DFT results

* monoclinic ZrO2 (P21/c), La on Zr's site, net spin 1 μB at charge 0 and 0 μB at charge -1: HISS (remark: the same atoms are lower as another defect; such values missed their lab check) classical (Franck-Condon) emission energy for radiative electron capture at charge 0 3.19 eV